Computed values

formula  space group  case  method  remark  result
monoclinic gallium sesquioxide  -  copper substitutional on gallium (CuGa), charge -1, spin 1/2, on the Ga site with 6 O at a mean 2.00 Å, about C1 symmetry, nucleus: O with 2 Ga at 1.80 to 1.89 Å and 1 Cu at 2.05 Å, 2.05 Å from the atom with the most spin  r²SCAN on HSE06 geometries  the sign means little, as η is near 1  quadrupolar coupling constant χ of oxygen-17 -4.34 MHz
InGaZnO4  P2/m  Al on Ga's site next to a vacancy of Ga, Ga and Zn ordered in rows, charge -2, spin 1/2, about Cs symmetry, nucleus: O with 1 Al at 1.91 Å and 3 In at 2.21 to 2.24 Å, 2.61 Å from the atom with the most spin  r²SCAN on HSE06 geometries  -  quadrupolar coupling constant χ of oxygen-17 -0.94 MHz; local spin population from Voronoi analysis 0.042 electrons
theta-aluminum(III) oxide  No. 12  vacant aluminum site (VAl), charge +1, spin 1, on the Al site with 4 O at a mean 1.77 Å, about C1 symmetry, nucleus: O with 2 Al at 1.89 to 1.90 Å, with the most spin  r²SCAN on HSE06 geometries  the state is in doubt  quadrupolar coupling constant χ of oxygen-17 -14.9 MHz; local spin population from Voronoi analysis 0.867 electrons
monoclinic hafnium(IV) oxide  No. 14  tungsten interstitial (W(i)), charge -3, spin 1/2, about C1 symmetry, nucleus: O with 4 Hf at 2.18 to 2.29 Å and 1 W at 2.23 Å, 2.23 Å from the atom with the most spin  r²SCAN on HSE06 geometries  this charge is never the stable one  quadrupolar coupling constant χ of oxygen-17 -1.75 MHz; local spin population from Voronoi analysis 0.029 electrons
alpha-quartz silicon(IV) oxide  -  phosphorus–gallium defect pair (PSi–GaSi), charge -1, spin 1/2, about C1 symmetry, nucleus: O with 2 Si at 1.62 Å, 4.13 Å from the atom with the most spin  r²SCAN on HSE06 geometries  this charge is never the stable one  quadrupolar coupling constant χ of oxygen-17 -4.72 MHz; local spin population from Voronoi analysis 0.011 electrons
4H-carborundum  -  oxygen–boron defect pair (O(i)–B(C)), 4H polytype, charge 0, spin 1/2, on the hexagonal site of C, about Cs symmetry, nucleus: O with 1 B at 1.40 Å and 2 Si at 1.63 to 1.85 Å, part of the defect, 1.4 Å from the atom with the most spin  r²SCAN on HSE06 geometries  this charge is never the stable one  quadrupolar coupling constant χ of oxygen-17 5.50 MHz; local spin population from Voronoi analysis 0.094 electrons
monoclinic ZrO2  P21/c  interstitial Zr, charge +3, spin 1/2, about C1 symmetry, nucleus: O with 4 Zr at 2.03 to 2.25 Å, 2.03 Å from the atom with the most spin  r²SCAN on HSE06 geometries  -  quadrupolar coupling constant χ of oxygen-17 -2.03 MHz; local spin population from Voronoi analysis 0.029 electrons
HfSiO4  I41/amd  N on O's site, charge 0, spin 1/2, about Cs symmetry, nucleus: O with 1 Si at 1.62 Å and 2 Hf at 2.11 to 2.28 Å, 2.85 Å from the atom with the most spin, mean of 2 alike  r²SCAN on HSE06 geometries  -  quadrupolar coupling constant χ of oxygen-17 -2.69 MHz; local spin population from Voronoi analysis 0.009 electrons